Calculated properties

Q: What does r²SCAN give for Cs2Ca3Br8 in R-3m?
A: The density is 2.90 g/cm³, the energy above competing phases is 85 meV/atom and the cohesive energy is 3.59 eV/atom.